When ScMnPt₂ [P4/mmm, No. 123] is calculated with r²SCAN, the density is 12.77 g/cc, the decomposition energy ΔE_d (compound minus competing phases) is -8 meV per atom, the cohesion energy is 5.70 eV/atom and the density of states at the Fermi level is 0.30 per eV per atom.
When Ba₂Ag₂Te₃ [C2/m, No. 12] is calculated with r²SCAN, the density is 6.11 g/cc, the decomposition energy ΔE_d (compound minus competing phases) is 33 meV per atom and the cohesion energy is 3.61 eV/atom.
When Sc5O2 [C2/m] is calculated with r2SCAN+rVV10, the density is 3.61 g/cc, the decomposition energy ΔE_d (compound minus competing phases) is 59 meV per atom, the cohesion energy is 5.64 eV/atom and the density of states at the Fermi level is 0.59 per eV per atom.
We ran r²SCAN on Ti3FeNi12 [P-6m2] and found that its density is 8.33 g/cc, its decomposition energy ΔE_d (compound minus competing phases) is 26 meV per atom, its cohesion energy is 5.02 eV/atom and its density of states at the Fermi level is 0.47 per eV per atom.
We ran r²SCAN on CuCdAsO₄ [Cmcm, No. 63] and found that its density is 5.97 g/cc, its decomposition energy ΔE_d (compound minus competing phases) is 54 meV per atom and its cohesion energy is 3.92 eV/atom.
When Cu₁₂IrO₄(PO₄)₃ [P1, No. 1] is calculated with r²SCAN, the density is 5.90 g/cc, the decomposition energy ΔE_d (compound minus competing phases) is 148 meV per atom and the cohesion energy is 4.48 eV/atom.
We ran r2SCAN+rVV10 on CsGaSe3 [P21/c] and found that its density is 4.60 g/cc, its decomposition energy ΔE_d (compound minus competing phases) is 5 meV per atom and its cohesion energy is 3.32 eV/atom.
We ran r2SCAN+rVV10 on Sc₁₀In₃Te₃ [P6̄2m, No. 189] and found that its density is 5.33 g/cc, its decomposition energy ΔE_d (compound minus competing phases) is 30 meV per atom, its cohesion energy is 4.35 eV/atom and its density of states at the Fermi level is 0.49 per eV per atom.
When Ti8GeSi7 [P-1] is calculated with OFR2, the density is 4.59 g/cc and the density of states at the Fermi level is 0.25 per eV per atom.
We ran r2SCAN+rVV10 on DyCrO₃ [Pnma, No. 62] and found that its density is 8.09 g/cc and its decomposition energy ΔE_d (compound minus competing phases) is -85 meV per atom. Measurements on it find a density of 7850 kg/m³.
We ran r²SCAN on La₃Pt₄Zn₇ [C2/m, No. 12] and found that its density is 10.25 g/cc, its decomposition energy ΔE_d (compound minus competing phases) is 23 meV per atom, its cohesion energy is 3.98 eV/atom and its density of states at the Fermi level is 0.51 per eV per atom.
When Na₃InO₃ [P2₁/c, No. 14] is calculated with r²SCAN, the density is 3.68 g/cc, the decomposition energy ΔE_d (compound minus competing phases) is 53 meV per atom and the cohesion energy is 3.62 eV/atom.
We ran r²SCAN on Lu₂UO₆ [P2/c, No. 13] and found that its density is 10.46 g/cc, its decomposition energy ΔE_d (compound minus competing phases) is 8 meV per atom and its cohesion energy is 7.15 eV/atom.
When Mg₂Sn₂As₃P [C2, No. 5] is calculated with r²SCAN, the density is 4.17 g/cc, the decomposition energy ΔE_d (compound minus competing phases) is 2 meV per atom and the cohesion energy is 3.16 eV/atom.
When Bi₂O₂S [Pnnm, No. 58] is calculated with r²SCAN, the density is 8.85 g/cc, the decomposition energy ΔE_d (compound minus competing phases) is -29 meV per atom and the cohesion energy is 3.66 eV/atom.
We ran r²SCAN on Y₃U₂O₁₀ [C2/m, No. 12] and found that its density is 7.95 g/cc, its decomposition energy ΔE_d (compound minus competing phases) is 2 meV per atom and its cohesion energy is 7.20 eV/atom.
We ran GGA-PBEsol on YZr2Sn [Cmcm] and found that its density is 6.57 g/cc, its decomposition energy ΔE_d (compound minus competing phases) is -13 meV per atom and its density of states at the Fermi level is 0.74 per eV per atom.
We ran r2SCAN+U on Mg₃Ni₃MnO₈ [R3̄m, No. 166] and found that its density is 4.92 g/cc and its decomposition energy ΔE_d (compound minus competing phases) is 7 meV per atom.
We ran r²SCAN on Ca7BeZr12O32 [Cm] and found that its density is 4.24 g/cc, its decomposition energy ΔE_d (compound minus competing phases) is 107 meV per atom and its cohesion energy is 6.92 eV/atom.
When Rh₂CdGe [Fm3̄m, No. 225] is calculated with r²SCAN, the density is 10.82 g/cc, the decomposition energy ΔE_d (compound minus competing phases) is 141 meV per atom, the cohesion energy is 4.22 eV/atom and the density of states at the Fermi level is 0.61 per eV per atom.
When V₈N [P4₂/mnm, No. 136] is calculated with r²SCAN, the density is 6.28 g/cc, the decomposition energy ΔE_d (compound minus competing phases) is -13 meV per atom, the cohesion energy is 5.07 eV/atom and the density of states at the Fermi level is 0.95 per eV per atom.
When Zr₃Al₂N [P4₁32, No. 213] is calculated with r²SCAN, the density is 5.64 g/cc, the decomposition energy ΔE_d (compound minus competing phases) is 56 meV per atom, the cohesion energy is 5.81 eV/atom and the density of states at the Fermi level is 0.45 per eV per atom.
We ran r²SCAN on MgIr2Si [Fm-3m] and found that its density is 13.58 g/cc, its decomposition energy ΔE_d (compound minus competing phases) is 69 meV per atom, its cohesion energy is 5.75 eV/atom and its density of states at the Fermi level is 0.20 per eV per atom.
We ran r²SCAN on Nb7Zn6 [R-3m] and found that its density is 8.35 g/cc, its decomposition energy ΔE_d (compound minus competing phases) is 45 meV per atom, its cohesion energy is 4.27 eV/atom and its density of states at the Fermi level is 0.39 per eV per atom.